m-HfO2, complex formed by Ba at the Hf position and F at the O position (BaHf–FO), charge 0, spin 1/2, on the O site with 3 Hf at a mean 2.08 Å, about C1 symmetry, nucleus: O with 1 O at 2.04 Å and 4 Hf at 2.13 to 2.76 Å, with the most spin
functional: DD-PBE0 on HSE06 geometries
remark: this charge is never the stable one
isotropic ¹⁷O hyperfine coupling a: -80.7 MHz
axial ¹⁷O hyperfine coupling b (A∥ = a + 2b): -85.8 MHz
quadrupole coupling eQVzz/h of ¹⁷O: -7.43 MHz
net spin on the atom (in its Voronoi cell): 0.521 electrons

α-Al2O3, complex formed by Zn at the Al position and the Cu interstitial (Zn_Al–Cu_i), charge +1, spin 1/2, about C1 symmetry, nucleus: O with 4 Al at 1.91 to 2.10 Å and 1 Cu at 1.97 Å, 1.97 Å from the atom with the most spin
functional: DD-PBE0 on HSE06 geometries
isotropic ¹⁷O hyperfine coupling a: -31.2 MHz
axial ¹⁷O hyperfine coupling b (A∥ = a + 2b): -12.0 MHz
quadrupole coupling eQVzz/h of ¹⁷O: 1.99 MHz
net spin on the atom (in its Voronoi cell): 0.060 electrons

monoclinic ZrO2, complex formed by Cl at the O position and Nb at the Zr position (ClO–NbZr), charge -1, spin 1/2, on the O site with 3 Zr at a mean 2.09 Å, about C1 symmetry, nucleus: O with 3 Zr at 2.05 to 2.16 Å, 3.42 Å from the atom with the most spin
functional: hybrid DFT (HSE06)
isotropic ¹⁷O hyperfine coupling a: -4.33 MHz
axial ¹⁷O hyperfine coupling b (A∥ = a + 2b): -1.76 MHz
quadrupole coupling eQVzz/h of ¹⁷O: -0.61 MHz
field-gradient asymmetry η: 0.70
net spin on the atom (in its Voronoi cell): 0.018 electrons
net s spin on the atom (in its PAW sphere): 0.001 electrons